Simulation summary

* diamond cubic Si, H_i-Sn_Si pair, net spin 0 μB at charge +1 and 1 μB at charge 0, in a metastable form at charge 0: HSE06 (remark: one charge is never the lowest (negative U); such barriers missed their lab check, and real ones can be far lower) E_b (Marcus), electron capture, q = +1 0.00 eV